Calculated properties

rhombohedral TlHf5N4 (R-3m), (10-17) slab by r²SCAN → surface formation energy 1.54 J m-2
tetragonal CsLiIr4Si4 (P4/mmm), (001) slab, a different cut by PBE → surface formation energy 0.52 J m-2
hexagonal Nd2MgN2Se (P6_3/mmc), (10-12) slab by r²SCAN → surface formation energy 0.78 J m-2
rhombohedral KN3 (R-3m), (11-26) slab by r2SCAN+rVV10 → surface formation energy 0.27 J m-2